Simulation summary

Crystal, Symmetry, Functional, Result
Tl6IrO12, R-3, DFT (r2SCAN), density 10.38 g/cm³; energy above competing phases 13 meV/atom; cohesive energy 3.60 eV/atom
monoclinic nickel(II) tungstate (NiWO4), #7, r2SCAN+U+rVV10, density 7.78 g/cm³
orthorhombic sodium strontium antimonide (NaSrSb), #62, r2SCAN+rVV10, density 4.08 g/cm³; energy above competing phases 7 meV/atom; cohesive energy 2.98 eV/atom
triclinic Al2TeS5, #1, r2SCAN+rVV10, density 2.96 g/cm³; energy above competing phases 54 meV/atom; cohesive energy 3.91 eV/atom
monoclinic lanthanum scandium hafnium oxide (LaScHfO5), #12, DFT (r2SCAN), density 6.65 g/cm³; energy above competing phases 122 meV/atom; cohesive energy 7.29 eV/atom
BiNi2TiO6, Pbcn, r2SCAN+U+rVV10, density 7.12 g/cm³; energy above competing phases 90 meV/atom
tetragonal Ba3Sb2P4, #123, DFT (r2SCAN), density 4.26 g/cm³; energy above competing phases 326 meV/atom; cohesive energy 3.40 eV/atom; states at Fermi level 0.37 per eV per atom
orthorhombic Sr2Ti2AsF5, #42, r2SCAN+U, density 4.21 g/cm³; energy above competing phases 40 meV/atom
tetragonal thorium cobalt silicide (ThCoSi), #109, DFT (r2SCAN), density 9.15 g/cm³; cohesive energy 5.73 eV/atom; states at Fermi level 0.679 per eV per atom
delafossite LaCuO2, -, r2SCAN+rVV10, density 5.43 g/cm³; energy above competing phases 56 meV/atom; cohesive energy 6.02 eV/atom
ZrWSe4, P2/m, r2SCAN+rVV10, density 6.87 g/cm³; energy above competing phases 87 meV/atom; cohesive energy 5.20 eV/atom; states at Fermi level 0.06 per eV per atom
ScClF6, Cmcm, DFT (r2SCAN), density 2.54 g/cm³; energy above competing phases 33 meV/atom; cohesive energy 3.76 eV/atom